Simulation summary

When VKSe2 (P63/mmc) is calculated with GW (G0W0@PBEsol), the theoretical band gap is 0.64 eV.

We ran SOGGA on ordered Sn2ZnS1.5Se1.5 (C2/m) (with the lattice vectors of Pb4Zn2S3Se3) and found that its density of states within about 0.4 eV of the Fermi level is 0.125 states/eV per atom.